First-principles data

## BF2(a) → BF(a) + F(a) on the Mo(321) surface with a preadsorbed boron density of 23.4 atoms/nm², surface cell area 1.11 nm²
harmonic transition-state theory on optB88-vdW//rev-vdW-DF2 results
remark: the same calculation in rev-vdW-DF2 missed its lab check on clean surfaces' barriers; the surface itself rearranges; the layer rearranges into a lower form than its reference; the layer has a lower arrangement that the search missed; the barrier may be too high, as the path starts above the reactants' lowest state
log10 of the backward rate constant in s⁻¹ (300 °C, per site at unit coverages): 3.7